{"compound": "B1 potassium hydride", "system": "point defect Cu_{i}", "method": "hybrid DFT (HSE06)", "charge-state transition level (3+/2+) referenced to the VBM [eV]": 0.33, "charge-state transition level (3+/2+) under the CBM [eV]": 4.17, "charge-state transition level (2+/+) referenced to the VBM [eV]": 0.58, "charge-state transition level (2+/+) under the CBM [eV]": 3.92, "charge-state transition level (+/-) referenced to the VBM [eV]": 3.83, "charge-state transition level (+/-) under the CBM [eV]": 0.67}